slab model of the monoclinic Hf$_{0.5}$Zr$_{0.5}$O$_2$ (111) surface (P21/c, free-standing, 5 cation layers), layered Hf/Zr ordering, 6 adsorbed H$_2$O per face, 49 Å² surface cell / r2SCAN+rVV10 (remark: not checked against measurements; some molecules are loosely bound and turn easily; sensitive to the arrangement of H) / mean QTAIM charge of the cations in cation plane 1 from the surface with the higher vacuum level 2.67 e / mean QTAIM charge of the cations in cation plane 2 from the surface with the higher vacuum level 2.66 e / mean QTAIM charge of the cations in cation plane 3 from the surface with the higher vacuum level 2.66 e / mean QTAIM charge of the cations in cation plane 4 from the surface with the higher vacuum level 2.66 e / mean QTAIM charge of the cations in cation plane 5 from the surface with the higher vacuum level 2.68 e
unsupported (100) nanosheet comprising 6 cationic layers of antipolar Pbca-ZrO$_2$, Miller indices referred to a 10.1 × 5.3 × 5.1 Å cell, 2 NH$_3$ adsorbed per 27 Å² surface cell on each side / r2SCAN+rVV10 (remark: not checked against measurements) / mean cation q$_{Bader}$ (cation layer 1 from the surface, two-face average) 2.62 e / mean cation q$_{Bader}$ (cation layer 2 from the surface, two-face average) 2.67 e / mean cation q$_{Bader}$ (cation layer 3 from the surface, two-face average) 2.68 e